DFT results

Within PBEsol, Ti2CoRuSi2 (space group R3m) is found to have a volume of 15.2 Å³/atom.

Within r2SCAN, Cs2NiBi2 (space group Cmcm) is found to have a volume of 39.9 Å³/atom.

Ag5Sn3 (space group C2/m) was studied in HSE06, where its volume equals 20.8 Å³/atom.

Within HSE06, Pb2TiO4 (space group I4/mmm) (under 6 GPa pressure) is found to have a volume of 13.4 Å³/atom.

Co8Pt (space group I4/mmm) was studied in PBEsol, where its volume equals 11.0 Å³/atom.

Within PBEsol, Ag2UO4 (space group I4/mmm) is found to have a volume of 15.0 Å³/atom.

Zr6VSb2 (space group P-62m) was studied in r2SCAN+rVV10, where its volume equals 21.6 Å³/atom.

FeC4O4 (space group Ibam) was studied in rev-vdW-DF2, where its volume equals 14.0 Å³/atom.

CdSiN2 (space group I-42d) (biaxially strained by -1.2% in the (001) plane) was studied in r2SCAN, where its volume equals 11.7 Å³/atom.

CaRhIn (space group Pnma) was studied in r2SCAN, where its volume equals 21.8 Å³/atom.

Within rVV10, Hf2TaS5Te (space group P3m1) (+0.8% biaxial strain in the (0001) plane) is found to have a volume of 23.3 Å³/atom.

Within r2SCAN, PbNb6S16 (space group Amm2) (under 4 GPa pressure) is found to have a volume of 21.5 Å³/atom.